First-principles data

compound  space group  system  theory  remark  result
intermetallic Ca2Ir2Al3  C2/m, no. 12  neutral calcium vacancy, 28-atom supercell, elemental reference states  DFT-HSE06  doubtful: it includes the strain energy of another functional's geometry  E_form 2.91 eV
thallium cadmium antimonide (TlCdSb)  -  (010) slab, ca. 10 Å thick, outermost thallium exchanged for sodium  DFT-HSE06  -  computed VBM–CBM gap 0.93 eV
ordered Cd0.625Zn0.375Se  P3m1, no. 156  neutral selenium vacancy (site 4 of 8), 48-atom supercell, elemental reference states  vdW-DF2  doubtful: it includes the strain energy of another functional's geometry  E_form 1.04 eV
antiperovskite AlTi3C  -  scandium at the titanium position, 1/24 substitution  OFR2  doubtful: it includes the strain energy of another functional's geometry  substitution energy 0.23 eV
intermetallic BaMgAuGa2  Imm2, no. 44  (100) surface, 6.7 Å thick layer  DFT-HSE06  -  work function 3.09 eV
intermetallic Mg4Zn3  P63/m, no. 176  (0001) surface, 11.5 Å thick layer  DFT-PBEsol  -  DOS within ~0.2 eV of EF 0.410 states/eV per atom
ordered Mg0.75Cd0.25O  Pmn21, no. 31  gallium at the cadmium position, 1/4 substitution  DFT-PBEsol  -  substitution energy -0.80 eV
TiHf4C2N3  Immm, no. 71  (001) surface, 7.9 Å thick layer  DFT-PBEsol  -  computed VBM–CBM gap 0.00 eV
CrSeI  P21/m, no. 11  -  LAK  -  maximum spin magnetic moment on a single atom 3.217 Bohr magnetons
intermetallic TiV2Cr  P4/mmm, no. 123  neutral chromium antisite on the titanium site, calculated in a cell of 32 atoms  DFT-r2SCAN  -  mean outward relaxation of the nearest neighbours around the defect -0.057 Å; maximum host-atom displacement 0.109 Å
beryllium lanthanum lutetium sulfide (BeLa3LuS7)  P63, no. 173  -  DFT-HSE06  doubtful: it includes the strain energy of another functional's geometry  E_f -2.09 eV atom⁻¹
ordered GaP0.5Sb0.5  I-42d, no. 122  (110) surface, 12.3 Å thick layer  DFT-PBEsol  -  computed minimum vertical band gap 1.142 eV
intermetallic La3Pt2CuIn3  P31m, no. 157  strontium at the lanthanum position, 1/9 substitution  DFT-HSE06  -  DOS within ~0.4 eV of EF 0.463 states/eV per atom
intermetallic Co3PdNi2  P-6m2, no. 187  -  DFT-HSE06  -  net spin moment 1.32 μ_B/atom
ordered Mg0.25Hg0.75Te  Pmn21, no. 31  -  GW (G0W0@r2SCAN)  -  computed widest DOS gap near the Fermi level EF 0.662 eV; computed occupied-unoccupied gap 0.662 eV
Sb4SiSe8  F-43m  -  DFT-HSE06  -  optical transition energy (median) 3.918 eV